Simulation summary

According to r2SCAN, the (110) Mn3VC surface (P4/mmm) has a WF of 4.29 eV. According to r2SCAN, the (100) FeMnSi2 surface (P21) has a WF of 4.51 eV. At the r2SCAN+rVV10 level, the (100) Sc4As3 surface (Pnma) shows a WF of 3.50 eV. At the r2SCAN level, the (103) Co2W5Ti3 surface (P4/mmm) shows a WF of 3.97 eV. According to r2SCAN, the (211) surface of MnGe (P4/mmm) has a WF of 4.15 eV. According to r2SCAN, the (01-12) surface of TiCr3Al2 (P-3m1) has a WF of 4.64 eV. According to r2SCAN, the (001) MnNb2 surface (P42/mnm) has a WF of 3.86 eV. According to r2SCAN, the (210) NiVB surface (Pnma) (no spin) has a WF of 4.87 eV. At the PBEsol level, the (102) CoMo surface (P21/m) shows a WF of 4.88 eV. At the PBEsol level, the (11-20) Pd4CoBa surface (P-6m2) shows a WF of 3.87 eV. At the r2SCAN level, the (110) Zn4Ge4SbAs7 surface (F-43m) shows a WF of 4.91 eV. At the PBEsol level, the (105) Pd3Ni2 surface (P4/nmm) shows a WF of 5.21 eV. At the r2SCAN level, the (10-1) Pd5CoSi2 surface (P21/m) shows a WF of 4.52 eV. According to r2SCAN, the (001) TaAsTe surface (Immm) has a WF of 4.84 eV. According to r2SCAN+rVV10, the (100) HgNaAs surface (Pnma) has a WF of 2.81 eV. According to r2SCAN, the (010) surface of RuReO4 (Pnc2) has a WF of 5.83 eV. According to r2SCAN, the (10-12) Pb3Zr6C2O surface (P63/mcm) has a WF of 3.45 eV. At the PBEsol level, the (10-13) MoCoN2 surface (P63/mmc) (no spin) shows a WF of 4.45 eV. At the PBEsol level, the (111) Ni3ScH surface (Pm-3m) (no spin) shows a WF of 4.44 eV. At the r2SCAN+rVV10 level, the (001) TaRuNiTe2 surface (Pnma) (no spin) shows a WF of 4.26 eV. According to r2SCAN+rVV10, the (0001) Nb4TiTe8 surface (P63/mmc) has a WF of 3.82 eV. At the r2SCAN level, the (221) Os3PaB surface (Pm-3m) shows a WF of 4.43 eV. At the r2SCAN level, the (105) surface of V3Rh2 (I4/mmm) shows a WF of 4.48 eV. According to r2SCAN, the (11-20) PtMn6Si surface (P-6m2) has a WF of 3.81 eV.